Computed values

* slab of Ge(111) whose top-layer atoms are each capped with one H, etch step (*Ge)3GeH + CF2(g) → (*Ge)2GeH-CF2-*Ge (CF2 inserting into the Ge-Ge back bond), computational cell spanning 1.25 nm² in the surface plane: r²SCAN+rVV10 Ge-C distance at the transition state (a bond that the reaction forms, shorter of two) 1.99 Å, Ge-C distance at the transition state (a bond that the reaction forms, longer of two) 2.42 Å, scissile Ge–Ge bond length in the transition-state geometry 2.78 Å, transition-state imaginary frequency ν‡ (lower limit) 231 cm⁻¹